First-principles data

## O diffusion along the coincidence interface of Ir(111) with N-terminated TiN(111), matched at 16:13 surface cells, rotated by 13.9°, TiN strained by 0.8% and 0.8%
RPBE results
remark: the same calculation in r2SCAN missed its lab check; an idealized interface; metastable, as the host can rebuild around the defect; some host atoms leave their sites in the lowest form
energy of the O interstitial relative to the lowest-energy O configuration there: 0.00 eV